DFT results

cubic diamond (carbon), B-O pair (BC–OC), charge -2, spin 1/2, about C1 symmetry, nucleus: C with 3 C at 1.47 to 1.49 Å, with the most spin by HSE06 → smallest-magnitude principal value of the ¹³C hyperfine tensor 119 MHz, ¹³C hyperfine principal value A2 (intermediate in magnitude) 119 MHz, ¹³C hyperfine principal value Azz (largest in magnitude) 324 MHz, core-polarization contribution to the ¹³C isotropic hyperfine coupling constant -81.2 MHz